alpha-cristobalite SiO2 (101) surface, single silanol coverage 4.9 /nm², reaction O-InMe2* + NH3 → O-InMe(NH2)* + CH4 (co-reactant's ligand exchange; following O-H* + InMe3 → O-InMe2* + CH4; the grafted In is bonded to one O and one OH of the surface), 1.63 nm² simulation cell by r²SCAN+rVV10 (remark: this method missed its lab check on barriers) => activation barrier (from the adsorbed state) 1.04 eV, transition-state energy (relative to the separated reactants) 0.20 eV, reverse barrier (from the adsorbed products) 1.01 eV
mono-Cl-terminated Si(100)-(2×1) (one Cl bonded to each dimer atom), etch step (*Si)2SiCl2 + HCl(g) → (*Si)SiCl3 + *SiH (HCl breaking the Si-Si back bond; once the site has reacted with 1 HCl), in-plane supercell area: 1.18 nm2 by RPBE//r²SCAN+rVV10 (remark: r2SCAN+rVV10 missed its lab check on barriers; includes the strain of a crowded layer) => activation barrier (from the adsorbed state) 2.23 eV, transition-state energy (relative to the separated reactants) 2.29 eV, reverse barrier 2.09 eV, overall barrier (largest rise from any state to a later one) 2.29 eV